Simulation summary

Nb₅Pd₂V₅ (Pmmm) (SL with (m, n) = (1, 1)) was studied in AM05, where its density of states within about 0.4 eV of the Fermi level equals 1.175 states/eV per atom.